Calculated properties

- tetragonal S4 Sn1 Ti1 [I4̄, #82], constrained to the HfSnS₄ lattice: B1WC calculated smallest direct gap 2.186 eV
- trigonal Ba1 Hf1 O8 P2 [P3̄m1, #164]: GGA-PBEsol (remark: doubtful) hole mass (harmonic mean over directions) 1.953 m_e
- monoclinic K2 S3 Sb1 Sc1 Te1 [Pm, #6]: r²SCAN formation energy -1.30 eV per atom
- hexagonal C2 Si1 Ti4 Zn1 [P6̄m2, #187]: mBEEF density of states within about 0.2 eV of the Fermi level 0.448 states/eV per atom